formula	space group	system	functional	remark	result
triclinic C6H12N2O4	P-1	-	MN15	-	onset energy of strong light absorption (abs. coeff. 10/μm) 7.102 eV; reflectivity at 589 nm 4.816 %; index of refraction at 589 nm 1.562; extinction coefficient k at 589 nm 0.000; index of refraction at 193 nm 1.770; extinction coefficient k at 193 nm 0.000
monoclinic Hg1 K2 S1 Se3 Si1	Cm	-	HSE06	-	onset energy of strong light absorption (abs. coeff. 10/μm) 2.897 eV; reflectivity at 589 nm 17.81 %; index of refraction at 589 nm 2.460; extinction coefficient k at 589 nm 0.003; index of refraction at 193 nm 2.117; extinction coefficient k at 193 nm 1.047
tetragonal CaSnO3 (calcium metastannate)	P4/mbm	-	PBEsol	-	onset energy of strong light absorption (abs. coeff. 10/μm) 3.763 eV; reflectivity at 589 nm 14.29 %; index of refraction at 589 nm 2.215; extinction coefficient k at 589 nm 0.000; index of refraction at 193 nm 2.442; extinction coefficient k at 193 nm 1.190
cubic Ga1 Li1 Pt1 Ti1	F-43m	-	TASK	-	onset energy of strong light absorption (abs. coeff. 10/μm) 1.948 eV; reflectivity at 589 nm 57.63 %; index of refraction at 589 nm 6.841; extinction coefficient k at 589 nm 1.761; index of refraction at 193 nm 2.127; extinction coefficient k at 193 nm 2.546
Sr2Ca2Bi2Se	I4/mmm	at 1 GPa	PBEsol	-	onset energy of strong light absorption (abs. coeff. 10/μm) 1.265 eV; reflectivity at 589 nm 43.22 %; index of refraction at 589 nm 3.977; extinction coefficient k at 589 nm 1.802; index of refraction at 193 nm 0.929; extinction coefficient k at 193 nm 1.346
Tl3SeO3F3	R3m	-	HSE06	-	onset energy of strong light absorption (abs. coeff. 10/μm) 3.843 eV; reflectivity at 589 nm 10.59 %; index of refraction at 589 nm 1.965; extinction coefficient k at 589 nm 0.000; index of refraction at 193 nm 2.120; extinction coefficient k at 193 nm 0.880
tetragonal Al3 Cu1 In2 Se8	P-4	-	HSE06	-	onset energy of strong light absorption (abs. coeff. 10/μm) 3.281 eV; reflectivity at 589 nm 21.12 %; index of refraction at 589 nm 2.696; extinction coefficient k at 589 nm 0.112; index of refraction at 193 nm 2.549; extinction coefficient k at 193 nm 1.635
cubic Ca3 Po4 Sr1	Pm-3m	ε_biax = +1.5% in the (110) plane	HSEsol	-	onset energy of strong light absorption (abs. coeff. 10/μm) 3.035 eV; reflectivity at 589 nm 22.81 %; index of refraction at 589 nm 2.828; extinction coefficient k at 589 nm 0.000; index of refraction at 193 nm 1.683; extinction coefficient k at 193 nm 2.429
orthorhombic Ag2 Rb2 Se4 Ti1	C222	-	PBE0	-	onset energy of strong light absorption (abs. coeff. 10/μm) 3.692 eV; reflectivity at 589 nm 15.48 %; index of refraction at 589 nm 2.298; extinction coefficient k at 589 nm 0.000; index of refraction at 193 nm 1.701; extinction coefficient k at 193 nm 0.886
orthorhombic CS2 (carbon bisulfide)	Cmce	external pressure of 1 GPa	DD-r2SCANH	-	onset energy of strong light absorption (abs. coeff. 10/μm) 5.130 eV; reflectivity at 589 nm 12.90 %; index of refraction at 589 nm 2.121; extinction coefficient k at 589 nm 0.000; index of refraction at 193 nm 1.564; extinction coefficient k at 193 nm 2.589
tetragonal Be1 Cu2 Ge1 S4	I-4	-	PBEsol	-	onset energy of strong light absorption (abs. coeff. 10/μm) 1.715 eV; reflectivity at 589 nm 30.70 %; index of refraction at 589 nm 2.972; extinction coefficient k at 589 nm 1.173; index of refraction at 193 nm 2.508; extinction coefficient k at 193 nm 1.682
rhombohedral S6 Se2 Ti1 Zr3	R-3m	-	r2SCAN	-	onset energy of strong light absorption (abs. coeff. 10/μm) 1.655 eV; reflectivity at 589 nm 42.36 %; index of refraction at 589 nm 3.612; extinction coefficient k at 589 nm 1.948; index of refraction at 193 nm 1.634; extinction coefficient k at 193 nm 1.768
magnesium aluminium oxide spinel	-	uniaxial strain ε = -1.5% along [111]	PBEsol	doubtful: the k-mesh, or the interpolation on it, may be too coarse	onset energy of strong light absorption (abs. coeff. 10/μm) 5.907 eV
orthorhombic N1 O2 Sr1 Ta1	Pmc2_1	uniaxial strain ε = +2% along [010]	LC-ωPBE	-	onset energy of strong light absorption (abs. coeff. 10/μm) 7.767 eV; reflectivity at 589 nm 10.35 %; index of refraction at 589 nm 1.948; extinction coefficient k at 589 nm 0.000; index of refraction at 193 nm 2.178; extinction coefficient k at 193 nm 0.000
orthorhombic Au1 O7 S2 Ta1	Cmcm	-	evGW@r2SCAN	-	onset energy of strong light absorption (abs. coeff. 10/μm) 5.817 eV; reflectivity at 589 nm 9.967 %; index of refraction at 589 nm 1.923; extinction coefficient k at 589 nm 0.000; index of refraction at 193 nm 2.514; extinction coefficient k at 193 nm 0.286
trigonal Cd1 Pb5 S3 Te3	P3m1	-	evGW0@r2SCAN	-	onset energy of strong light absorption (abs. coeff. 10/μm) 1.654 eV; reflectivity at 589 nm 50.94 %; index of refraction at 589 nm 5.546; extinction coefficient k at 589 nm 1.537; index of refraction at 193 nm 1.188; extinction coefficient k at 193 nm 1.578